Computed values

compound & system & functional & remark & isotropic hf interaction constant a of ⁶⁹Ga [MHz] & axial hyperfine coupling constant b of ⁶⁹Ga (with A∥ = a + 2b) [MHz] \\
\hline
wurtzite GaN & substitutional B impurity at the Ga site next to a substitutional Cd impurity at the Ga site, charge 0, spin 1/2, about C1 symmetry, nucleus: Ga with 4 N at 1.93 to 2.03 Å, 2.03 Å from the atom with the most spin & hybrid DFT (HSE06) & the isotropic part lacks core polarization & -88.8 & 0.97 \\